Calculated properties

We ran rev-vdW-DF2 on intermetallic BaCu [P6$_3$/mmc] and found that its magnetic moment is 0.00 μB per atom.
We ran PBEsol on the (001) face of niobium selenide (Nb$_2$Se) [C2/m] and found that its γ$_{surf}$ is 0.80 J m⁻².
When Sc2O2S [P63/mmc] is calculated with HSE06, the calculated energy band gap is 3.19 eV.
We ran r2SCAN on intermetallic Ca$_3$Au$_5$ [P$\bar{6}$2m] and found that its average volume per atom is 22.8 Å3/atom.
We ran r2SCAN on TbSbTe [Pnma] and found that its heat of formation is -1.31 eV atom⁻¹.
When indium bismuth antimonide (In$_5$Bi$_2$Sb) [Fmmm] (without spin polarization) is calculated with r2SCAN+rVV10, the density is 8.30 g/cm3, the cohesive energy is 2.60 eV atom⁻¹ and the DOS at E$_F$ is 0.471 per eV per atom.
When NaRe3As2 [C2/m] is calculated with r2SCAN, the heat of formation is -0.21 eV atom⁻¹.
We ran r2SCAN+rVV10 on rock-salt YO (without spin polarization) and found that its heat of formation is -3.07 eV atom⁻¹.